Compound, Symmetry, Method, Result
RbN3, "P4/mmm, No. 123", SevenNet-l3i5+D3(BJ) (machine-learned potential), elastic stiffness coefficient c44 2.87 GPa; ν (Hill average) 0.357
IrPSe, P213, LDA, elastic stiffness coefficient c44 101.0 GPa; ν (Hill average) 0.247; longitudinal sound velocity vl (polycrystalline) 5.926 km/s; S-wave velocity of the polycrystalline material 3.436 km/s; Debye temperature derived from elastic moduli 450.7 K
MgTaRh2, "I4/mmm, No. 139", PET-OMat-S (machine-learned potential), elastic stiffness coefficient c44 85.48 GPa; ν (Hill average) 0.339; longitudinal sound velocity vl (polycrystalline) 4.994 km/s; S-wave velocity of the polycrystalline material 2.467 km/s; Debye temperature derived from elastic moduli 330.3 K
Sr2CuO2I, "R-3m, No. 166", PET-OMAD-S (machine-learned potential), elastic stiffness coefficient c44 13.82 GPa; ν (Hill average) 0.331; longitudinal sound velocity vl (polycrystalline) 3.806 km/s; S-wave velocity of the polycrystalline material 1.912 km/s; Debye temperature derived from elastic moduli 223.9 K
Sr3PbTe4, P4/mmm, SevenNet-0 (machine-learned potential), elastic stiffness coefficient c44 9.98 GPa; ν (Hill average) 0.284; longitudinal sound velocity vl (polycrystalline) 3.088 km/s; S-wave velocity of the polycrystalline material 1.696 km/s; Debye temperature derived from elastic moduli 167.9 K
HfMoS3Te, "P3m1, No. 156", rVV10, elastic stiffness coefficient c44 7.43 GPa; ν (Hill average) 0.363
Heusler TiCu2In, "Fm-3m, No. 225", PBEsol, elastic stiffness coefficient c44 91.38 GPa; ν (Hill average) 0.330; longitudinal sound velocity vl (polycrystalline) 4.995 km/s; S-wave velocity of the polycrystalline material 2.519 km/s; Debye temperature derived from elastic moduli 343.7 K
BaMgAu2, "R-3m, No. 166", MACE-MPA-0 (machine-learned potential), elastic stiffness coefficient c44 17.49 GPa; ν (Hill average) 0.285; longitudinal sound velocity vl (polycrystalline) 2.736 km/s; S-wave velocity of the polycrystalline material 1.500 km/s; Debye temperature derived from elastic moduli 164.8 K
palladinite (PdO), -, PET-OMAD-S (machine-learned potential), elastic stiffness coefficient c44 28.81 GPa; ν (Hill average) 0.405; longitudinal sound velocity vl (polycrystalline) 5.064 km/s; S-wave velocity of the polycrystalline material 2.026 km/s; Debye temperature derived from elastic moduli 295.8 K
SrIrFeB2, "I-4m2, No. 119", MACE-MPA-0 (machine-learned potential), elastic stiffness coefficient c44 29.77 GPa; ν (Hill average) 0.257; longitudinal sound velocity vl (polycrystalline) 4.572 km/s; S-wave velocity of the polycrystalline material 2.615 km/s; Debye temperature derived from elastic moduli 343.5 K
Ca3PIBr2, "P4/mmm, No. 123", SevenNet-0 (machine-learned potential), elastic stiffness coefficient c44 13.28 GPa; ν (Hill average) 0.291; longitudinal sound velocity vl (polycrystalline) 4.512 km/s; S-wave velocity of the polycrystalline material 2.448 km/s; Debye temperature derived from elastic moduli 258.3 K
ScIrRhSi2, "I-4m2, No. 119", SevenNet-l3i5 (machine-learned potential), elastic stiffness coefficient c44 36.71 GPa; ν (Hill average) 0.371; longitudinal sound velocity vl (polycrystalline) 5.277 km/s; S-wave velocity of the polycrystalline material 2.389 km/s; Debye temperature derived from elastic moduli 319.8 K